With HSE06 ΔSCF on r2SCAN+rVV10 geometries, we obtain for a C atom (in C8H13HfO; bonded to 3 H and C) of the adsorbed product of the step O-H* + Hf(MeCp)2Me(OMe) → O-Hf(MeCp)Me(OMe)* + MeCpH on (101) surface of α-cristobalite SiO2 with a single-silanol density of 4.9 nm⁻² (θ = 0.61 nm⁻²) (remark: not checked against measurements; the product may have lower forms) a core-level C 1s binding-energy shift (relative to C bonded to 3 H and C in gaseous Hf(MeCp)2Me(OMe)) of 0.44 eV.